Simulation summary

According to r2SCAN+rVV10, one Cl2 molecule in normal-density amorphous SiO<sub>2</sub> generated by bond switching (at rest in the lowest-energy site of one cell, centered 3.1 Å from the nearest atom of the pristine glass, shortest contact Cl–O 2.68 Å) (remark: the glass is a bond-switching model) has a harmonic wavenumber of the guest with the glass held still (highest mode) of 540 cm-1, a harmonic wavenumber of the guest with the glass held still (2nd highest mode) of 110 cm-1, a harmonic wavenumber of the guest with the glass held still (3rd highest mode) of 100 cm-1, a harmonic wavenumber of the guest with the glass held still (4th highest mode) of 80 cm-1, a harmonic wavenumber of the guest with the glass held still (5th highest mode) of 70 cm-1 and a harmonic wavenumber of the guest with the glass held still (6th highest mode) of 60 cm-1.

At the DFT-HSE06 level, a Sc dopant on a Hf site neighboring a missing O atom (ScHf–VO) in monoclinic hafnium oxide [P2<sub>1</sub>/c] (O site, CN = 3 (Hf), d<sub>avg</sub> = 2.08 Å, M = 1 μB (q = 0), 0 μB (q = -1), metastable at q = -1) (remark: such barriers missed their lab check, and real ones can be far lower) shows a classical capture barrier from the configuration-coordinate curves (electron capture at charge 0) of 0.01 eV and a Marcus capture barrier (electron capture at charge 0) of 0.01 eV.